Calculated properties

CdSe/ZnTe interface, (001) orientation, at the in-plane lattice constant of CdSe by HSE06 with spin–orbit coupling -> electron barrier from the first layer into the second 1.344 eV, hole barrier from the first layer into the second -0.781 eV, calculated first layer's gap 1.387 eV, calculated second layer's gap 1.951 eV; vs measured: the interface of ZnTe with CdSe: conduction band offset 1.35 eV (ZnTe's edge is the higher, film), valence band offset 0.7 eV (ZnTe's edge is the higher, derived from conduction offset and gaps)
P-3m1 SrMg2Bi2(0001) on Pnma SrHfO3(010) by r²SCAN+rVV10 -> work of separation 1.26 J/m², shortest distance across 2.04 Å, interface dipole 1.26 eV